First-principles data

With DD-r2SCAN, we obtain for a nearest-neighbor N_O–P_Si pair in hafnon (hafnium(IV) silicate) (most stable configuration of each charge state) (remark: the supercell may bias an open shell's anisotropy; not checked against measurements) a lowest principal value of the force dipole tensor at defect charge q = +1, Fermi level at the top of the valence band (positive when it dilates the crystal) of -2.4 eV, an elastic dipole P_mid (intermediate eigenvalue, positive for outward expansion of the crystal), charge +1, E_F = VBM of -0.2 eV and a maximum eigenvalue of the elastic dipole tensor P_ij for q = +1 and E_F = E_VBM (positive = expansive) of 3.6 eV.

With r2SCAN+rVV10 with HSE06 band edges, we obtain for Pd_Al in Al4Sb3As (P-43m, cubic) (ordered phase of the alloy) a most positive stable charge state of 1 e.

With GGA-PBEsol, we obtain for the band of the symmetric stretch of H bonded to B and Mo (mixed with the antisymmetric stretch of H bonded to B and Mo; the 2nd highest in wavenumber of 3 such; one mode per cell) at the reacting site after the step BH3 → BH2* + H* on uncovered (110) face of molybdenum (simulation cell of 1.1 nm²) (remark: such values missed their lab check in r2SCAN+rVV10; the product may have lower forms) a harmonic frequency of 2133 cm⁻¹.

With PBEsol (partly with r2SCAN force constants) + T-matrix and Boltzmann transport, we obtain for Bi_In in bixbyite indium sesquioxide (Ia-3, cubic) (1 × 10²⁰ cm⁻³ defects in the +2 charge state on C2 indium sites, excluding phonon scattering by free carriers) (remark: the same calculation in r2SCAN missed its lab check on dopants that give free carriers; the defect's scattering is probably a little low) an average inverse relaxation time for phonon-defect scattering at 0.5 THz (force-constant change ΔK only) of 0.010 ns⁻¹, an average inverse relaxation time for phonon-defect scattering at 1 THz (force-constant change ΔK only) of 0.16 ns⁻¹, an average inverse relaxation time for phonon-defect scattering at 1.5 THz (force-constant change ΔK only) of 0.86 ns⁻¹, an average inverse relaxation time for phonon-defect scattering at 2 THz (force-constant change ΔK only) of 3.1 ns⁻¹, an average inverse relaxation time for phonon-defect scattering at 3 THz (force-constant change ΔK only) of 23 ns⁻¹ and an average inverse relaxation time for phonon-defect scattering at 4 THz (force-constant change ΔK only) of 31 ns⁻¹.